DFT results

r2SCAN+U and HSE06 run on VCrCa2O6 (P2_1/c) finished: static dielectric constant = 40.7